First-principles data

Task: estimate the r2SCAN+rVV10 on r2SCAN geometries result for cleavage fracture on a (100) plane decorated with Sc_Ti substitutional defects in TiN [Fm-3m, cubic] (Sc sheet, 2.79 per nm² or 1 per 4 primitive cells of the plane, charge-balanced cell, separation between atomic planes 2.12 Å apart, outermost atoms Ti and N on either side) (remark: not checked against measurements).
Answer: change in the relaxed work of separation per Sc atom (its segregation energy from the crystal to the new surface, negative if it embrittles) -0.40 eV, relative change in the relaxed work of separation (from the pure crystal's) -4.9 % and relaxed work of separation (both faces together) 3.40 J/m²